A Zn atom (bonded to 5 O; 2.98 Å from the defect) at an O vacancy (charge +2; the missing O was bonded to 2 In, 1 Ga and 1 Zn; nearest metals In at 2.4 Å, In at 2.5 Å, Ga at 2.6 Å, Zn at 2.9 Å and Zn at 3.0 Å) in amorphous multicomponent oxide with In, Ga and Zn cations in a mole ratio of 3:2:1 was studied in HSE06 on r²SCAN geometries (remark: such values missed their lab check; a learned potential made the glass), where its ⁶⁷Zn quadrupole coupling constant (C_Q) equals 30.5 MHz.